| formula | symmetry | case | method | remark | result |
|---|---|---|---|---|---|
| cubic Hf₂MoPd | Fm3̄m, cubic | (110) facet, 4.6 Å thick layer | HSE06 | doubtful: it includes the strain energy of another functional's geometry | surface energy γ 2.0 J/m2 |
| orthorhombic Zr₂CuGe₄ | Cmcm, orthorhombic | Al substitutional on Ge (site 2 of 4), x_Al = 12.5% | r2SCAN | - | a 3.808 Å; cell parameter along the b axis 33.20 Å; unit-cell parameter c 3.819 Å; mean distance between the dopant and its 6 nearest neighbours 2.687 Å; lattice volume change on a per-atom basis 0.094 % |